DFT results

Ge3Si3N8 (R3) / PW91 / mean electron effective mass 0.36 electron masses
ordered Sn0.2Si0.8C (P3m1, no. 156) / r²SCAN / mean electron effective mass 0.33 electron masses
ordered Mg0.75Cd0.25O (Pm-3m, no. 221), +1% equibiaxial strain in (001) / BLYP / mean electron effective mass 0.23 electron masses
PbZnSe2 (P3m1, no. 156) / LDA (remark: doubtful) / mean electron effective mass 0.41 electron masses
GaAl2Sb3 (I-4m2, no. 119), +1% uniaxial deformation along [001], cell otherwise fixed / GGA-PBEsol / mean electron effective mass 0.06 electron masses
NaLaHf2O6 (Fm-3m, no. 225) / TPSS / mean electron effective mass 2.00 electron masses
Au3TaS2Te2 (Cmm2, no. 35), -0.8% equibiaxial strain in (010) / GGA-PBE / mean electron effective mass 0.24 electron masses
ordered Mg0.4Zn0.6O (R3m, no. 160), 6 GPa / mBJ / mean electron effective mass 0.39 electron masses
Cd5ZnS5Se (P2, no. 3) / GGA-PBEsol / mean electron effective mass 0.11 electron masses
GaAlO3 (R3, no. 146) / GGA-PBEsol / mean electron effective mass 0.33 electron masses
K3CrF6 (Fm-3m, no. 225) / GGA-PBEsol (remark: doubtful) / mean electron effective mass 2.60 electron masses
LaHfNO2 (Pmma), at 12 GPa / revTPSS / mean electron effective mass 0.47 electron masses